Formula  Theory  Remark  Electronic reaction energy [eV]  Reaction free energy with each gas at 1 bar (200 °C) [eV]  Reaction free energy with each gas at 1 bar (300 °C) [eV]  Reaction free energy with each gas at 1 bar (400 °C) [eV]
reaction 14 Al(CH3)2Cl(g) + TiF4(g) → Al3Ti(s) + 7 Al(CH3)Cl2(g) + 4 AlF(g) + 21 CH3(g)  RPBE//rev-vdW-DF2  this method missed its lab check, putting depositions too far uphill  40.70  28.17  25.98  23.80
reaction 5/3 CuAl2(s) + AlH(CH3)2(g) → 2/3 Al4C3(s) + 5/3 CuAl(s) + 7/2 H2(g)  RPBE//rev-vdW-DF2  this method missed its lab check, putting depositions too far uphill  0.45  -0.90  -1.07  -1.25
reaction [RuCl2(CO)3]2(g) + 5/3 Si3H8(g) → Ru2Si3(s) + 2 SiCl2(g) + 6 CO(g) + 20/3 H2(g)  RPBE//rev-vdW-DF2  this method missed its lab check, putting depositions too far uphill  1.80  -6.29  -7.81  -9.31
the reaction Ti(N(CH3)2)2Cl2(g) + 6 SiH3Cl(g) → TiSi2(s) + 2 CH3NCH2(g) + 4 SiCl2(g) + 10 H2(g)  r²SCAN+rVV10//rev-vdW-DF2  this method missed its lab check, putting depositions too far uphill  9.72  3.57  2.47  1.35